First-principles data

1. Ge3Zn5O8 [Pm]: MACE-MPA-0+D3(BJ) (machine-learned potential) cell volume per atom 14 Å³/atom